Task: estimate the DFT (r2SCAN) result for Nb substituting for Ta (Nb(Ta)) (site 3 of 3) in ZrTa₅Al₂C₄ (space group P-3m1, trigonal) (substituted fraction x = 1/20).
Answer: density of states N(E) averaged over approximately E_F ± 0.4 eV 0.244 states/eV per atom

Q: What does DFT (PBEsol) give for a neutral Ti antisite on the Si site (Ti(Si)) (next to 2 Ir and 7 Ti) in Ti₃Ir₂Si₃ (space group Cmcm, orthorhombic) (48-atom supercell)?
A: The density of states N(E) averaged over approximately E_F ± 0.4 eV is 0.661 states/eV per atom.

Q: What does DFT (r2SCAN) give for a neutral Co-on-Ru antisite (site 2 of 3) in Ca2Ru3CoGe4 (space group P-4m2) (30-atom cell)?
A: The density of states N(E) averaged over approximately E_F ± 0.4 eV is 0.522 states/eV per atom.

Task: estimate the r2SCAN+SOC result for AgAu₃Cu₂Ga₄ (space group Amm2, orthorhombic).
Answer: density of states N(E) averaged over approximately E_F ± 0.4 eV 0.291 states/eV per atom